{"compound": "Pd4Ti", "space_group": "I4/m", "method": "mBEEF", "density of states within about 0.2 eV of the Fermi level [states/eV per atom]": 0.973}
{"compound": "Mn2MgO8", "space_group": "P-3m1", "method": "HSE06+D3", "remark": "doubtful: it relaxed to a cell whose proportions differ from the given one's by over 8%", "volume [Å³ per atom]": 14.8}
{"compound": "MgPt5P", "space_group": "P4/mmm", "system": "Se substituting for P, 1 in 4", "method": "r2SCAN+SOC", "remark": "doubtful: it includes the strain energy of another functional's geometry", "substitution energy [eV]": 2.13}
{"compound": "Fe6Co", "space_group": "I4/mmm", "method": "DFT-PBEsol", "remark": "without LO-TO splitting", "highest zone-center phonon [cm⁻¹]": 313}
{"compound": "Al5Ga4Zn", "space_group": "P2/m", "system": "(110) surface, 8.1 Å film", "method": "DFT-r2SCAN", "work function [eV]": 4.38}
{"compound": "Pd5Pt5Fe2", "space_group": "C2/m", "system": "substitutional Zn on the Pd site (next to 2 Fe, 4 Pd and 6 Pt), 1 in 15", "method": "HSE12s", "density of states within about 0.4 eV of the Fermi level [states/eV per atom]": 0.385, "spin polarisation near the Fermi level [%]": -37.88, "net spin moment of the cell [μB]": 33.46, "largest spin moment on one atom [μB]": 3.975}
{"compound": "SbTeSe", "space_group": "C2/m", "method": "HSE12s", "remark": "doubtful", "hole mass (harmonic mean over directions) [m_e]": 0.356}
{"compound": "LuAgTe2", "space_group": "P-421m", "system": "(100) surface, 6.9 Å film", "method": "DFT-r2SCAN", "electron affinity [eV]": 3.92}
{"compound": "CaSnP2O8", "space_group": "C2/m", "method": "r2SCAN0", "onset of strong absorption (10 per μm) [eV]": 8.025, "reflectance at 589 nm [%]": 5.249, "refractive index at 589 nm": 1.594, "extinction coefficient at 589 nm": 0.000, "refractive index at 193 nm": 1.728, "extinction coefficient at 193 nm": 0.000}
{"compound": "Ag2LaLiP2", "system": "(10-10)-oriented slab, about 15 Å thick (on the ordered crystal's own axes), with In for the outermost Ag", "method": "DFT-PBEsol", "mean distance to the nearest neighbour [Å]": 2.624, "height between the outermost atoms [Å]": 14.37, "distance from a replaced site to the nearest atom of the rest of the film [Å]": 2.637}
{"compound": "BiTlLiCs", "space_group": "R3m", "system": "substitutional Sn on the Bi site, 1 in 8", "method": "DFT-HSE06", "calculated widest gap near the Fermi level [eV]": 0.512, "calculated gap between filled and empty levels [eV]": 0.000}
{"compound": "Co9MoTa2", "space_group": "P-3m1", "system": "(0001) surface, 18.6 Å film", "method": "DFT-HSE06", "calculated band gap [eV]": 0.00}